First-principles data

Q: What does vdW-DF-C09 give for a (110) slab of La$_3$Ag$_2$Al$_4$ intermetallic (space group C2/m) (8.5-Å-thick slab)?
A: The theoretical electronic band gap is 0.00 eV.

Q: What does SG4 give for HfNbCSn (space group P-3m1) (remark: doubtful: it includes the strain energy of another functional's geometry)?
A: The enthalpy of formation is -0.73 eV per atom.

Task: estimate the DFT (r2SCAN) result for a (001) slab of hafnium titanium silicide HfTiSi (space group P4/nmm) (14.5-Å-thick slab).
Answer: surface energy 2.02 J m⁻²

Task: estimate the MACE-MPA-0 (machine-learned potential) result for $\mathrm{As_{Ge}}$ in calcium platinum germanide CaPtGe (space group P31m) (1 out of 9).
Answer: substitutional energy -0.12 eV

Task: estimate the DFT-PBEsol result for Zr$_2$Ru$_3$NiSiGe$_2$ (space group Pm).
Answer: enthalpy of formation -0.60 eV per atom

Q: What does DFT (r2SCAN) give for Pd substituting for Ni (site 2 of 3) in Fe3Ni5 (space group Cmmm) (1 in 20)?
A: The electronic DOS in a window of about ±0.4 eV centered on the Fermi energy is 0.632 states/eV per atom, the spin polarisation of the electronic states near the Fermi level is -58.44 %, the net spin magnetisation per cell is 48.59 μ_B and the maximum site-projected spin moment is 3.051 μ_B.

Task: estimate the hybrid DFT (HSE06) result for a (100) slab of YNbSn intermetallic (space group P4/nmm) (6.2-Å-thick slab) (remark: doubtful).
Answer: electronic DOS in a window of about ±0.2 eV centered on the Fermi energy 0.832 states/eV per atom

Q: What does hybrid DFT (HSE06) give for neutral $\mathrm{Va_{C}}$ (site 2 of 4) in hafnium titanium carbide Hf$_7$TiC$_8$ (space group P4/mmm) (32-atom simulation cell, with respect to the elemental phases) (remark: doubtful: it includes the strain energy of another functional's geometry)?
A: The formation energy is 1.45 eV.